Computed values

| compound | space group | system | method | remark | result |
|---|---|---|---|---|---|
| beta1-ZnNi | P4/mmm, #123 | - | HSE06 hybrid DFT | not checked against measurements | product ρλ of resistivity and mean free path (constant mean free path, along a) 13.9 ×10⁻¹⁶ Ω m²; product ρλ of resistivity and mean free path (constant mean free path, along c) 6.26 ×10⁻¹⁶ Ω m²; product ρλ of resistivity and mean free path (constant mean free path, averaged over directions) 9.88 ×10⁻¹⁶ Ω m² |
| CuAu-type IrNb | - | r2SCAN structure | r2SCAN meta-GGA | the lattice has imaginary phonons at 295 K in one or more functionals | product ρλ of resistivity and mean free path (constant mean free path, along a) 5.72 ×10⁻¹⁶ Ω m²; product ρλ of resistivity and mean free path (constant mean free path, along c) 6.25 ×10⁻¹⁶ Ω m²; product ρλ of resistivity and mean free path (constant mean free path, from the conductivity's mean over directions) 5.89 ×10⁻¹⁶ Ω m² |
| Ba7Al13 | P-3m1 | r2SCAN structure | r2SCAN meta-GGA | - | product ρλ of resistivity and mean free path (constant mean free path, along a) 25.0 ×10⁻¹⁶ Ω m²; product ρλ of resistivity and mean free path (constant mean free path, along c) 80.0 ×10⁻¹⁶ Ω m²; product ρλ of resistivity and mean free path (constant mean free path, from the conductivity's mean over directions) 32.4 ×10⁻¹⁶ Ω m² |
| CsCl-type LiAg | Pm-3m | - | DFT (PBEsol) | not checked against measurements | product ρλ of resistivity and mean free path (constant mean free path) 9.33 ×10⁻¹⁶ Ω m² |
| AlAu2Hf3 | Fd-3m, #227 | r2SCAN structure | LAK | - | product ρλ of resistivity and mean free path (constant mean free path) 27.8 ×10⁻¹⁶ Ω m² |
| CoW2B2 | Immm, #71 | - | r2SCAN + spin-orbit coupling | not checked against measurements | product ρλ of resistivity and mean free path (constant mean free path, along a) 10.8 ×10⁻¹⁶ Ω m²; product ρλ of resistivity and mean free path (constant mean free path, along b) 8.74 ×10⁻¹⁶ Ω m²; product ρλ of resistivity and mean free path (constant mean free path, along c) 15.2 ×10⁻¹⁶ Ω m²; product ρλ of resistivity and mean free path (constant mean free path, averaged over directions) 11.0 ×10⁻¹⁶ Ω m² |
| NiYC2 | Amm2, #38 | r2SCAN structure, axes a < b < c | r2SCAN + spin-orbit coupling | the lattice has imaginary phonons at 295 K in one or more functionals | product ρλ of resistivity and mean free path (constant mean free path, along a) 10.3 ×10⁻¹⁶ Ω m²; product ρλ of resistivity and mean free path (constant mean free path, along b) 34.2 ×10⁻¹⁶ Ω m²; product ρλ of resistivity and mean free path (constant mean free path, along c) 62.7 ×10⁻¹⁶ Ω m²; product ρλ of resistivity and mean free path (constant mean free path, from the conductivity's mean over directions) 21.0 ×10⁻¹⁶ Ω m² |
| Al3Ni | Pnma | - | LAK | not checked against measurements | product ρλ of resistivity and mean free path (constant mean free path, along a) 18.4 ×10⁻¹⁶ Ω m²; product ρλ of resistivity and mean free path (constant mean free path, along b) 12.7 ×10⁻¹⁶ Ω m²; product ρλ of resistivity and mean free path (constant mean free path, along c) 16.3 ×10⁻¹⁶ Ω m²; product ρλ of resistivity and mean free path (constant mean free path, averaged over directions) 15.4 ×10⁻¹⁶ Ω m² |
| Hf2Si | I4/mcm, #140 | r2SCAN structure | r2SCAN + spin-orbit coupling | - | product ρλ of resistivity and mean free path (constant mean free path, along a) 31.8 ×10⁻¹⁶ Ω m²; product ρλ of resistivity and mean free path (constant mean free path, along c) 12.3 ×10⁻¹⁶ Ω m²; product ρλ of resistivity and mean free path (constant mean free path, from the conductivity's mean over directions) 20.8 ×10⁻¹⁶ Ω m² |
| LiCu2Si | Fm-3m | - | DFT (PBEsol) | not checked against measurements | product ρλ of resistivity and mean free path (constant mean free path) 9.03 ×10⁻¹⁶ Ω m² |
| Nb2B3 | Cmcm | r2SCAN structure, axes c < a < b | HSE06 hybrid DFT | - | product ρλ of resistivity and mean free path (constant mean free path, along a) 10.8 ×10⁻¹⁶ Ω m²; product ρλ of resistivity and mean free path (constant mean free path, along b) 14.9 ×10⁻¹⁶ Ω m²; product ρλ of resistivity and mean free path (constant mean free path, along c) 8.72 ×10⁻¹⁶ Ω m²; product ρλ of resistivity and mean free path (constant mean free path, from the conductivity's mean over directions) 10.9 ×10⁻¹⁶ Ω m² |
| Cu4BaAs2 | R-3m, #166 | r2SCAN structure | r2SCAN meta-GGA | - | product ρλ of resistivity and mean free path (constant mean free path, along a) 29.6 ×10⁻¹⁶ Ω m²; product ρλ of resistivity and mean free path (constant mean free path, along c) 42.6 ×10⁻¹⁶ Ω m²; product ρλ of resistivity and mean free path (constant mean free path, from the conductivity's mean over directions) 33.0 ×10⁻¹⁶ Ω m² |
| theta-TaN | P-6m2, #187 | - | r2SCAN + spin-orbit coupling | not checked against measurements | product ρλ of resistivity and mean free path (constant mean free path, along a) 620 ×10⁻¹⁶ Ω m²; product ρλ of resistivity and mean free path (constant mean free path, along c) 820 ×10⁻¹⁶ Ω m²; product ρλ of resistivity and mean free path (constant mean free path, averaged over directions) 675 ×10⁻¹⁶ Ω m² |
| B2 AlOs | - | - | RPBE | not checked against measurements | product ρλ of resistivity and mean free path (constant mean free path) 5.69 ×10⁻¹⁶ Ω m² |
| Ni3La2 | Cmce, #64 | r2SCAN structure, axes a < c < b | DFT (PBEsol) | - | product ρλ of resistivity and mean free path (constant mean free path, along a) 16.3 ×10⁻¹⁶ Ω m²; product ρλ of resistivity and mean free path (constant mean free path, along b) 17.4 ×10⁻¹⁶ Ω m²; product ρλ of resistivity and mean free path (constant mean free path, along c) 16.7 ×10⁻¹⁶ Ω m²; product ρλ of resistivity and mean free path (constant mean free path, from the conductivity's mean over directions) 16.8 ×10⁻¹⁶ Ω m² |
| LuNiGe3 | Cmmm | r2SCAN structure, axes c < a < b | r2SCAN meta-GGA | - | product ρλ of resistivity and mean free path (constant mean free path, along a) 15.0 ×10⁻¹⁶ Ω m²; product ρλ of resistivity and mean free path (constant mean free path, along b) 54.2 ×10⁻¹⁶ Ω m²; product ρλ of resistivity and mean free path (constant mean free path, along c) 16.4 ×10⁻¹⁶ Ω m²; product ρλ of resistivity and mean free path (constant mean free path, from the conductivity's mean over directions) 20.5 ×10⁻¹⁶ Ω m² |
| Ag2Ca | Imma, #74 | r2SCAN structure, axes a < b < c | r2SCAN meta-GGA | - | product ρλ of resistivity and mean free path (constant mean free path, along a) 12.1 ×10⁻¹⁶ Ω m²; product ρλ of resistivity and mean free path (constant mean free path, along b) 19.3 ×10⁻¹⁶ Ω m²; product ρλ of resistivity and mean free path (constant mean free path, along c) 15.9 ×10⁻¹⁶ Ω m²; product ρλ of resistivity and mean free path (constant mean free path, from the conductivity's mean over directions) 15.2 ×10⁻¹⁶ Ω m² |
| alpha-Ti | P63/mmc | r2SCAN structure | LAK | the lattice has imaginary phonons at 295 K in one or more functionals | product ρλ of resistivity and mean free path (constant mean free path, along a) 13.2 ×10⁻¹⁶ Ω m²; product ρλ of resistivity and mean free path (constant mean free path, along c) 10.8 ×10⁻¹⁶ Ω m²; product ρλ of resistivity and mean free path (constant mean free path, from the conductivity's mean over directions) 12.3 ×10⁻¹⁶ Ω m² |
| bcc Mo | - | - | HSE06 hybrid DFT | not checked against measurements | product ρλ of resistivity and mean free path (constant mean free path) 6.77 ×10⁻¹⁶ Ω m² |
| Mo3S3Br | R-3, #148 | r2SCAN structure | LAK | - | product ρλ of resistivity and mean free path (constant mean free path, along a) 36.3 ×10⁻¹⁶ Ω m²; product ρλ of resistivity and mean free path (constant mean free path, along c) 40.1 ×10⁻¹⁶ Ω m²; product ρλ of resistivity and mean free path (constant mean free path, from the conductivity's mean over directions) 37.5 ×10⁻¹⁶ Ω m² |
| rhombohedral Cu9S5 | - | r2SCAN structure | HSE06 hybrid DFT | - | product ρλ of resistivity and mean free path (constant mean free path, along a) 23.6 ×10⁻¹⁶ Ω m²; product ρλ of resistivity and mean free path (constant mean free path, along c) 93.6 ×10⁻¹⁶ Ω m²; product ρλ of resistivity and mean free path (constant mean free path, from the conductivity's mean over directions) 31.4 ×10⁻¹⁶ Ω m² |
| Pd3Li2B | P4332, #212 | r2SCAN structure | r2SCAN + spin-orbit coupling | - | product ρλ of resistivity and mean free path (constant mean free path) 23.3 ×10⁻¹⁶ Ω m² |
| Au2Ni4Si7 | C2/m, #12 | r2SCAN structure, axes b < c < a | DFT (PBEsol) | - | product ρλ of resistivity and mean free path (constant mean free path, from the conductivity's mean over directions) 24.3 ×10⁻¹⁶ Ω m² |
| Al11La3 | Immm, #71 | r2SCAN structure, axes a < b < c | HSE06 hybrid DFT | - | product ρλ of resistivity and mean free path (constant mean free path, along a) 28.0 ×10⁻¹⁶ Ω m²; product ρλ of resistivity and mean free path (constant mean free path, along b) 24.8 ×10⁻¹⁶ Ω m²; product ρλ of resistivity and mean free path (constant mean free path, along c) 25.5 ×10⁻¹⁶ Ω m²; product ρλ of resistivity and mean free path (constant mean free path, from the conductivity's mean over directions) 26.0 ×10⁻¹⁶ Ω m² |